Calculated properties

rev-vdW-DF2 predicts that the reaction CH2NC* + O* → CHNC* + OH* on Ru(0001) (remark: not checked against measurements) has a reaction energy (each species adsorbed separately) of 0.61 eV.